1. SeOF [P1]: r²SCAN+rVV10 exfoliation energy 17.1 meV/Å^2, per-atom exfoliation energy 52 meV atom⁻¹, exfoliation energy without layer relaxation 22.1 meV/Å^2, work function difference ΔΦ between the two faces of the monolayer 1.48 eV, layer thickness d (between outermost atomic centres) 2.80 Å
2. La₅AuSe₄ (001) [Immm, no. 71], a half-occupied layer of LaSe termination above LaSe, LaSe and LaAu: r²SCAN+rVV10 E_vac − EF 2.2 eV
3. TeSe2 [R-3m], interstitial H: HSE06 (0/1+) charge transition level above the VBM 0.41 eV, (0/1+) charge transition level below the CBM 0.00 eV
4. Ra₂In₂O₅ [Ima2, no. 46], vacancy on the Ra sublattice: r²SCAN with HSE06 band edges unpaired electron count at charge -1 1, unpaired electron count at charge -2 0.00
5. ordered AgTe₀.₅Se₀.₅S (111̄) [Cc, no. 9], 0.5 Ag (out of AgSe) termination above S, from the bulk band edges: r²SCAN+rVV10 ionization potential (IP) 5.4 eV
6. Zr₃GeN (100) [Cmcm, no. 63], Zr₃GeN termination above Zr₃GeN: r²SCAN isotropic part of the surface stress tensor (positive for tension) 1.2 N/m
7. Ag2CdSiSe2S2 [C2], N on S's site, in the growth that favours it most: r²SCAN with HSE06 band edges defect formation energy at the valence band maximum (q = +1) 3.54 eV, defect formation energy at the valence band maximum (q = 0) 2.85 eV, defect formation energy at the valence band maximum (q = -1) 3.53 eV
8. double perovskite La₂MgPtO₆ (010), 2 O termination above La, from the bulk band edges: HSE06 ionization potential (IP) 6.2 eV